Simulation summary

With DFT (r2SCAN), we obtain for Zn₂GaTaN₄ (I4̄) a mass density of 7.41 g/cm^3, an E_hull (compound itself excluded from the hull) of 9 meV/atom and an E_coh per atom of 4.76 eV/atom.
With DFT (r2SCAN), we obtain for the (010) ordered Cd₀.₅Zn₀.₅O surface (Pmc2₁) a VBM depth below vacuum of 5.57 eV.
With DFT (r2SCAN), we obtain for In₂Pb₂Bi₂Te (R3̄m) a mass density of 8.56 g/cm^3, an E_hull (compound itself excluded from the hull) of 102 meV/atom and a Fermi-level density of states of 0.50 per eV per atom.
Calculations on the (01-12) surface of NaLa2BiSeS (P-3m1) with r²SCAN+rVV10 yield a surface energy of 0.69 J m-2.
With perturbation theory (r²SCAN), we obtain for CuZnAuSiTe₄ (I4̄) (temperature: 600, bands: hse06, carriers: electrons, doping: 19) an ion-clamped dielectric constant passed to AMSET of 12.4.
With Boltzmann equation in r²SCAN, we obtain for ZnBe₄Se₅ (I4̄m2) (temperature: 300, grain: 20) a direction-averaged lattice contribution to the thermal conductivity at 300 K from Boltzmann transport theory at the r2SCAN level of 28.06 W/m·K, a 300 K lattice thermal conductivity (LTC) in the lowest-κ direction from r2SCAN Boltzmann transport calculations of 15.23 W/m·K, a ratio of maximum to minimum directional lattice thermal conductivity at 300 K from the Boltzmann transport equation with the r2SCAN functional of 2.26, a ⟨Γ/ω⟩ (phonon BTE, r2SCAN, 300 K) of 0.41 %, a relative coherence contribution to the lattice thermal conductivity at 300 K (BTE, r2SCAN) of 0.37 % and a r²SCAN κ_l,avg at T = 300 K and grain size d = 20 nm of 5.9 W/m·K.
With Boltzmann equation in the hybrid HSE06, we obtain for delafossite copper(I) ferrite (temperature: 300) an average phonon linewidth as a percentage of frequency at 300 K from a BTE calculation at the HSE06 level of 1.90 % and a relative coherence contribution to the lattice thermal conductivity at 300 K (BTE, HSE06) of 0.74 %.
Calculations on the (111) TaIrAl surface (Cmcm) with DFT (r2SCAN) yield a surface energy of 2.35 J m-2.
With r²SCAN+rVV10, we obtain for the (001) Ag₂Mg₂CdTe₄ surface (C2/m) a surface energy of 0.45 J m-2.
Calculations on Cu2WTe4 (I-42m) with r²SCAN+rVV10 yield a volume of 27.8 Å³/atom.
With DFT (r2SCAN), we obtain for the (110) cuspidine-type Gd₄Ga₂O₉ surface a surface energy of 1.12 J m-2.
With r²SCAN+U, we obtain for γ-copper(II) pyrovanadate a MFP above which phonons contribute half of κ_L at 300 K from the Boltzmann transport equation with r²SCAN+U of 24.4 nm and a 4-phonon to total scattering rate ratio τ_4ph⁻¹/τ_tot⁻¹ for heat-carrying modes (phonon BTE, r2SCAN+U, 300 K) of 16.0 %.